| formula | symmetry | functional | E$_{f}$ [eV/atom] |
|---|---|---|---|
| Y$_{2}$Au$_{3}$Si | #69 | DFT (r2SCAN) | -0.86 |
| Ba$_{3}$NiAu | #12 | r2SCAN+rVV10 | -0.27 |
| Fr$_{3}$NaCl$_{4}$ | #38 | r2SCAN+rVV10 | -2.16 |
| Sr$_{5}$CaMg$_{6}$ | #71 | DFT (r2SCAN) | -0.05 |
| Ba$_{3}$YTi$_{2}$O$_{9}$ | #164 | DFT (r2SCAN) | -3.29 |
| La2Ti2O7 | Cmc21 | DFT (r2SCAN) | -3.63 |
| YRh$_{6}$P$_{4}$ | #174 | DFT (r2SCAN) | -0.98 |
| YScIr$_{2}$ | #65 | DFT (r2SCAN) | -0.93 |
| Ba2Sb4SiS10 | P42/mbc | r2SCAN+rVV10 | -0.98 |
| Ba4BiSbAt2 | P2/m | r2SCAN+rVV10 | -1.53 |
| YNi$_{5}$Sn$_{2}$ | #71 | DFT (r2SCAN) | -0.21 |
| CsTmCoS$_{3}$ | #63 | r2SCAN+rVV10 | -1.63 |
| LiAgCeBr6 | P-31c | r2SCAN+rVV10 | -1.45 |
| Rb$_{2}$KPaO$_{4}$ | #10 | DFT (r2SCAN) | -2.62 |
| Ba₂RuF₈ | #12 | DFT (r2SCAN) | -3.23 |
| HfTiNbSn | #99 | DFT (r2SCAN) | -0.28 |